According to revPBE, Be3SrO4 (P-62c) has an E_form of -2.61 eV/atom.

According to PBEsol+D3, HgClI (P-4m2) (remark: doubtful: it includes the strain energy of another functional's geometry) has an E_form of -0.62 eV/atom.

According to DFT (LDA), InAuCl4 (R-3m) (remark: doubtful: it includes the strain energy of another functional's geometry) has an E_form of -0.69 eV/atom.

At the DFT-PBEsol level, AlCoIrTa (P4mm) shows an E_form of -0.60 eV/atom.